First-principles data

La2Pt3ZnP4 (P-4m2, no. 115)
functional: r²SCAN
average interband ε₂ between 800 and 2500 nm: 33

Fr2RbMoF6 (Fm-3m)
functional: r2SCAN+U
opposite-spin valence band edge below the VBM: 3.22 eV
width of the fully spin-polarized energy window above the CBM: 0.14 eV

PbGd2F8 (C2/m, no. 12)
functional: r²SCAN
atomic volume: 14 Å^3/atom

PdIrF6 (P-31c, no. 163)
functional: r²SCAN
atomic volume: 13 Å^3/atom

MgHfPd2Ga2 (P-3m1, no. 164)
functional: r²SCAN
unscreened intraband plasma energy: 5.71 eV
lowest principal unscreened plasma frequency: 5.50 eV
position of the lowest plasmon resonance: 13.65 eV
LSPR quality factor −ε′/ε″ (λ = 633 nm): 0.19
solar absorptance αs (opaque): 40 %
light transmittance τv of a 10 nm layer: 34 %

Pd2AuSb (Fm-3m)
functional: r²SCAN
shear elastic modulus: 20.5 GPa
elastic modulus: 58.6 GPa
Poisson's ratio (μ): 0.43
density: 12.8 g/cm^3
inverse volume compressibility: 146 GPa
AU: 5.8

AgGa5 (Cmmm, no. 65)
functional: r²SCAN
4d-projected local density of states at the Fermi level per eV per silver atom: 0.065
4s-projected local density of states at the Fermi level per eV per gallium atom: 0.12
4p-projected local density of states at the Fermi level per eV per gallium atom: 0.26

MnInCrS4 (Imma, no. 74)
functional: r²SCAN
nearest-neighbour Mn–S distance: 2.40 Å
nearest-neighbour Cr–S distance: 2.42 Å
nearest-neighbour In–S distance: 2.59 Å

Cu6Se2S (C2/m)
functional: r²SCAN
3d-projected local density of states at the Fermi level per eV per copper atom: 0.047
4p-projected local density of states at the Fermi level per eV per selenium atom: 0.18
3p-projected local density of states at the Fermi level per eV per sulfur atom: 0.028

BiInF4 (I41/amd)
functional: r²SCAN
magnitude of the In quadrupole coupling constant: 30.2 MHz
highest NQR transition frequency for In: 5.04 MHz
Vzz at the F nucleus: 5.79 ×10²¹ V/m²
F quadrupolar asymmetry parameter ηQ: 0.32

Ba3Cu2Au4 (C2/m, no. 12)
functional: r²SCAN
density of states at the Fermi level with spin-orbit coupling: 0.36 per eV per atom

C8H21O4PS (P-1)
functional: r2SCAN+rVV10
atomic volume: 8 Å^3/atom